First-principles data

Compound	Space group	Case	Functional	Remark	Result
gas-phase dissociation AlH(OiPr) → Al(OiPr) + H	-	-	ωB97M-V//ωB97X-D3(BJ)	not checked against measurements	bond strength (BDE, 0 K) 1.28 eV
three-Ga-backed N dangling-bond trap near the HfO<sub>2</sub>-on-GaN(0001) interface	-	depth 1.3 Å in the GaN, N-polar (000-1) face against HfO<sub>2</sub>, interface 2	r2SCAN	one site in one model; shallow levels aren't counted; the defect moves or rebonds away from this site	energetically favoured charge state with E<sub>F</sub> at the top of the GaN valence band 1 e; stable charge q at the GaN conduction-band edge Fermi level position -1 e
gaseous [GaMe2(SMe)]2	-	-	PBE0-D3(BJ)	-	distance from the central Ga to the ligand C atom 1.962 angstrom; distance from the central Ga to the ligand S atom 2.401 angstrom; IAO charge on the central Ga 0.67 e; QTAIM atomic charge q(Ga) at the central atom 1.32 e; central atom–central atom distance 3.223 angstrom
elementary step Ti(CH<sub>3</sub>)<sub>2</sub>(ads) + H(ads) → Ti(CH<sub>3</sub>)(ads) + CH<sub>4</sub>(ads) on the Al-terminated (110) surface of Al<sub>3</sub>Ti	-	-	rev-vdW-DF2	the saddle is only one stage's, and another may be higher; DFT didn't follow the whole path	TS Ti···C distance (bond cleavage) 2.22 angstrom; C···H distance in the TS geometry (bond making) 1.53 angstrom; magnitude of the TS imaginary frequency with the slab atoms held fixed 984 cm^-1; net QTAIM charge on the adsorbate in the transition state -0.37 e; ZPE correction to E<sub>a</sub>,fwd -0.01 eV
bare Ru(0001)	-	tricarbonyl(1,3-cyclohexadiene)ruthenium adsorbed on a full inhibitor layer of pyridine (bound by pyridine → pyridine*; 2.5 per nm²), less one molecule per cell,, 1.57 nm² cell	optB88-vdW//r²SCAN+rVV10	not checked against measurements	energy change on adsorption of the intact molecule (negative if bound) -3.20 eV
CaSi	Cmcm	0.2 at.% excess Si	PBEsol + transition-state theory with r²SCAN vibrations	the same calculation in r2SCAN missed its lab check on diffusion in compounds; a lower path may exist	Arrhenius activation energy of the b-axis mass-transport diffusion coefficient of complete formula units (not a tracer coefficient) at 300 °C 1.78 eV; log10[D<sub>f</sub>.u. (cm² s⁻¹)] for net mass transport, not tracer diffusion, at 100 °C, ∥ b -26.1; log10[D<sub>f</sub>.u. (cm² s⁻¹)] for net mass transport, not tracer diffusion, at 300 °C, ∥ b -17.6; log10[D<sub>f</sub>.u. (cm² s⁻¹)] for net mass transport, not tracer diffusion, at 400 °C, ∥ b -15.3
single Mg atom on freestanding pristine monolayer 1H-TaS<sub>2</sub>	-	at the transition state for passing through	rev-vdW-DF2	-	energy cost of deforming the sheet 5.61 eV
bare (100) face of copper	-	reaction MoF6 → MoF5* + F*, 1.01 nm² cell	r²SCAN+rVV10	this method missed its lab check on barriers	activation barrier from the adsorbed state 0.80 eV; apparent barrier (transition state vs. separated reactants) -1.17 eV
amorphous InGaZnO4	-	In atom (bonded to 4 O at 2.02 to 2.18 Å), defect-free, quenched sample 4	r²SCAN with semicore states	such values missed their lab check, which had only other elements; a learned potential made the glass	C_Q (e²qQ/h) of ¹¹⁵In -161 MHz
uncovered W(100) substrate	-	one impact of a neutral 15 eV He atom, incident along the normal, on a line that passes 1.18 Å from W at the top and 1.79 Å from W at the top, slab at 0 K, at the moment of the greatest force on the projectile	PBEsol on r²SCAN geometries	not checked against measurements; one trajectory, not a mean	potential energy with respect to the substrate at rest and the projectile at infinite separation 5.97 eV
hafnium(IV) oxide	Pca2<sub>1</sub>, orthorhombic	ruthenium-for-hafnium substitution (Ru<sub>Hf</sub>)	HSE06	-	lowest thermodynamically stable charge state -4 e
gas-phase reaction ZnH(NH2) → Zn + NH3	-	-	ωB97M-V//PBE0-D3(BJ)	not checked against measurements; spin-contaminated	one-step activation enthalpy at 298 K 281.7 kJ mol⁻¹; Gibbs free energy of activation at 298 K and 1 bar (one step) 281 kJ mol⁻¹; Gibbs free energy of activation at 500 K and 1 bar (one step) 280 kJ mol⁻¹; Gibbs free energy of activation at 700 K and 1 bar (one step) 280 kJ mol⁻¹
the reaction cyclo[C(CH2CH3)(SiI)CHCHCHCH]* → cyclo[C(CH2CH3)(Si)CHCHCHCH]* + I* on Si-terminated NiSi2(111)	-	-	RPBE//rev-vdW-DF2	-	transition-state energy relative to the adsorbed reactant 0.15 eV
the gas-phase ligand exchange MoOCl3 + SiH2I2 → MoOCl2I + SiH2ClI	-	-	PBE0-D3(BJ)//ωB97X-D3(BJ)	not checked against measurements	Δ‡H at 298 K (doublet PES, referenced to separated reactants) 12.5 kJ mol⁻¹
single Co atom on a freestanding 1L graphene sheet with no defects	-	-	HSE06+rVV10 on r²SCAN+rVV10 geometries	the same calculation in r2SCAN+rVV10 missed its lab check	depth of the deepest binding site below the free-atom energy (positive if bound) 0.27 eV; transition-state energy relative to the isolated atom, for passage through the sheet 8.65 eV
amorphous In-Ga-Zn oxide (In:Ga:Zn = 1:3:6)	-	Zn atom (with a share of the trapped electrons; neighbours O at 1.96, 1.98 and 2.03 Å; nearest metal Ga at 2.52 Å; 1.53 Å from the defect) at an O vacancy (charge 0; the missing O was bonded to 1 Ga and 3 Zn; nearest metals Zn at 1.5 Å, Ga at 1.5 Å, Zn at 2.0 Å, Zn at 2.3 Å and Zn at 3.4 Å)	r2SCAN	a learned potential made the glass	excess s-electron population in the atomic sphere over that of the same atom in the absence of the defect 0.05
indium mononitride	-	phosphorus-for-nitrogen substitution (P<sub>N</sub>), neutral	PBEsol	-	separation between the phosphorus atom and each of its 3 nearest indium atoms 2.41 angstrom; interatomic distance r(P–In) to the 4th closest In atom 2.44 angstrom
CsCl-type RuAl(110) roughened by 0.25 monolayer of its own atoms on random lattice sites	-	mean of 2 samples, 101 Å² surface cell	r²SCAN + Boltzmann transport	this method missed its lab check on pure metals	non-specularity 1 − p of electron scattering (0 if specular) 0.724; excess resistivity × film thickness per surface, thick-film limit, mean over current directions 7.89 μΩ cm nm; excess resistivity × film thickness per surface, thick-film limit, for current flow along [001] 4.37 μΩ cm nm; excess resistivity × film thickness per surface, thick-film limit, for current flow along [1-10] 11.41 μΩ cm nm
Ni_Al at the Σ7 (321)[-111] STGB in CsCl-type NiAl	-	1.09 solute atoms per nm²	r2SCAN	not checked against measurements	segregation energy relative to the equivalent site in bulk NiAl (negative if bound), most stable site -0.52 eV
gas-phase reaction e + BCl(OH<sub>2</sub>) → H<sub>2</sub>O⁺ + BCl + 2e	-	-	PBE0-D3(BJ)//ωB97X-D3(BJ)	not checked against measurements	minimum energy thermochemically required for the reaction at 0 K 12.54 eV
clean TiN(100) slab	-	F atom (bonded to C; one of 6 alike) of intact adsorbed hexafluoroacetylacetone (enol), coverage 0.86 per nm²	r²SCAN+rVV10	at best metastable, as a reacted form is lower	F–C bond length 1.37 angstrom; height z (z = 0 at the top heavy atom of the adsorbate-free surface) 2.7 angstrom
rhodium aluminide	Pm-3m, cubic	substitutional Ta on the Rh sublattice at an anti-phase boundary on (110), with a shift of 1/2[1-11], after sliding sideways from the ideal structure	r2SCAN	-	d<sub>NN</sub>(Ta), site closest to fault plane 2.635 angstrom; Bader charge of Ta far from the fault -0.68 e; d<sub>NN</sub>(Ta) far from the fault 2.657 angstrom; relaxation volume far from the fault 7.5 Å³
amorphous In-Ga-Zn-O (In:Ga:Zn = 1:3:2)	-	In atom (bonded to 5 O; 3.91 Å from the defect) at interstitial H (charge -1; as a hydroxyl; nearest metals Ga at 2.4 Å, Zn at 2.5 Å, In at 3.1 Å, Ga at 3.4 Å and Zn at 3.7 Å)	r2SCAN	such values missed their lab check, which had only other elements; a learned potential made the glass; it may ionize in a larger cell; metals trap two of the electrons, and in HSE06 such forms are almost never as stable as charge +1; the sign means little, as η is near 1	C_Q (e²qQ/h) of ¹¹⁵In 184 MHz; electric field gradient asymmetry parameter 0.93
Si dangling bond (backed by three N) near the interface of SiO2 on Si3N4	-	2.0 Å into the amorphous Si3N4 from interface 1	HISS	one site in one model; the same calculation in HSE06 missed its lab check	effective electron correlation energy, U_eff, of the defect in charge state 0 1.90 eV
pristine C54 TiSi<sub>2</sub>(001)	-	Hf atom (bonded to 4 Cl, and to 2 Si and 2 Ti of the surface) of intact adsorbed HfCl4, coverage 0.64 per nm²	RPBE ΔSCF on r²SCAN+rVV10 geometries	not checked against measurements; the thin slab distorts; the surface is metastable, as it has a lower form; partly dissociated, with a bond stretched by over 18%; less sure for a transition metal in a compound	work-function-corrected Hf 4f7/2 binding energy shift vs. Hf with 4 bonded Cl neighbours in HfCl<sub>4</sub> vapour (Φ of the adsorbate-free surface added) -5.09 eV
SiCl-covered Si-terminated CoSi<sub>2</sub>(111)	-	1.12 nm² cell	rev-vdW-DF2	not checked against measurements	mean energy of formation per adspecies at a surface density of 0.9 nm⁻², relative to SiH<sub>4</sub>(g), HCl(g) and H<sub>2</sub>(g) -1.47 eV; mean energy of formation per adspecies at a surface density of 5.4 nm⁻², relative to SiH<sub>4</sub>(g), HCl(g) and H<sub>2</sub>(g) -1.61 eV; mean energy of formation per adspecies at a surface density of 8.1 nm⁻², relative to SiH<sub>4</sub>(g), HCl(g) and H<sub>2</sub>(g) -1.59 eV; mean energy of formation per adspecies at a surface density of 9.9 nm⁻², relative to SiH<sub>4</sub>(g), HCl(g) and H<sub>2</sub>(g) -1.15 eV
gas-phase reaction [GaH2F]2 → 2 GaH2F	-	-	a collision-limit estimate on r²SCAN-D4//PBE0-D3(BJ)	not checked against measurements	upper-limit estimate of log10(k<sub>∞</sub> / s⁻¹) at T = 200 °C -0.1; upper-limit estimate of log10(k<sub>∞</sub> / s⁻¹) at T = 300 °C 3.1; upper-limit estimate of log10(k<sub>∞</sub> / s⁻¹) at T = 400 °C 5.3
otherwise H-covered Si0.25Ge0.75(001)-2×1	-	reaction SiHCl3(g) → SiHCl2* + Cl* (dissociative adsorption) at the two atoms of one dimer (bare Si and bare Si), 2.51 nm² cell	rev-vdW-DF2//r²SCAN+rVV10	r2SCAN+rVV10 missed its lab check on barriers; one random arrangement of the alloy	activation energy from the adsorbed state 0.24 eV; apparent activation energy (TS relative to the separated reactants) -0.13 eV; backward reaction barrier 2.03 eV; overall activation energy, largest rise from any state to a later one 0.24 eV
gaseous IrO2I	-	name: iododioxoiridium	ωB97M-V//ωB97X-D3(BJ)	not checked against measurements; unsure, as CCSD(T) disagrees; probably a little low, as the bonds to iodine come out too short	vertical electron affinity 2.31 eV
gaseous CF3CHF	-	name: 1,2,2,2-tetrafluoroethyl radical	r²SCAN-D4//ωB97X-D3(BJ)	-	AIE 9.74 eV
the aqueous equilibrium [Ge(OH)5]⁻ + H3PO4 ⇌ [Ge(HPO4)(OH)3]⁻ + 2 H2O	-	ligand, in any protonation state: phosphate	r²SCAN-D4/SMD//B3LYP-D4 with no outer waters	not checked against measurements, and ωB97M-V/SMD's mean absolute error on binding constants is 8.1 log units	log_10 K (25 °C) 9.9
amorphous In-Ga-Zn-O (In:Ga:Zn = 3:1:2)	-	In atom (bonded to 5 O; 2.84 Å from the defect) at an O vacancy holding one H (charge -1; as H on metal; the missing O was bonded to 2 In and 2 Zn; nearest metals In at 1.3 Å, In at 1.7 Å, In at 2.8 Å, Zn at 3.8 Å and Ga at 3.8 Å)	HSE06 on r²SCAN geometries	such values missed their lab check, which had only other elements; a learned potential made the glass; metals trap two of the electrons, and in HSE06 such forms are almost never as stable as charge +1	C_Q (e²qQ/h) of ¹¹⁵In 457 MHz